First-principles data

Crystal	System	Theory	Remark	C_Q(¹⁷O) [MHz]
amorphous In-Ga-Zn oxide (In:Ga:Zn = 1:1:2)	O atom (bonded to 1 Ga and 2 Zn; 4.00 Å from the defect) at an O vacancy holding two H (charge 0; as two H on metals; the missing O was bonded to 1 Ga and 2 Zn; nearest metals Ga at 1.9 Å, Zn at 1.9 Å, Zn at 2.1 Å, Zn at 3.1 Å and Ga at 3.3 Å)	HSE06 on r2SCAN geometries	such values missed their lab check; a learned potential made the glass	4.18